(101) Dy2Pt3Si5 surface (space group Ibam) | r²SCAN (remark: on (101), next to Pt) | kinetic barrier to dissociative adsorption of CH4 gas with the r2SCAN meta-GGA: 1.203 eV | dissociation barrier of adsorbed CH4 (r2SCAN): 1.45 eV | TS energy for CH4 bond scission calculated with the r2SCAN meta-GGA: 1.20 eV